Simulation summary

| Compound | Theory | Remark | Valence offset (film less substrate) [eV] | Conduction offset (film less substrate) [eV] |
|---|---|---|---|---|
| film of MgIn2S4(100) [Fd-3m] on GaP(100) [F-43m] | r²SCAN+rVV10 with HSE06 band edges | - | -1.18 | -0.66 |
| film of ZnSnAs2(100) [I-42d] on CuBr(100) [F-43m], fit 2 | r²SCAN+rVV10 with dielectric-dependent hybrid r²SCAN band edges | not checked against measurements | 1.34 | -0.71 |